Calculations on an O atom (bonded to C and Al, and to Ga of the surface) of intact adsorbed AlMe2(OiPr) on amorphous InGaZnO4 with 6.9 OH per nm² (coverage 0.86 per nm²) with HSE06 ΔSCF on r2SCAN+rVV10 geometries (remark: not checked against measurements; one small patch, and a learned potential made the glass; the surface is metastable, as it has a lower form; a bond of the surface opens) yield a ΔE_B(O 1s) relative to gas-phase Al(CH3)2(OiPr) (O bonded to C and Al) of 0.07 eV.